Computed values

compound	symmetry	system	theory	remark	result
Cs₂RbTlPd₂S₄	Cm	-	r²SCAN	-	minimum first-shell distance around Rb 3.488 Å; maximum distance from Rb to its first-shell neighbors 4.472 Å
RbKS5	Cm	-	r²SCAN	-	minimum first-shell distance around Rb 3.346 Å; maximum distance from Rb to its first-shell neighbors 3.749 Å
Rb2LiRhBr6	P-3m1	+3% uniaxial strain along [11-20]	r²SCAN	doubtful: two programs disagree under PBEsol	minimum first-shell distance around Rb 3.600 Å
ordered Cs₀.₅KRb₀.₅AuP	Pm	-	HSE	-	minimum first-shell distance around Rb 3.458 Å; maximum distance from Rb to its first-shell neighbors 4.140 Å
KRbTl2O2	Cm	-	r²SCAN	-	minimum first-shell distance around Rb 2.794 Å; maximum distance from Rb to its first-shell neighbors 2.847 Å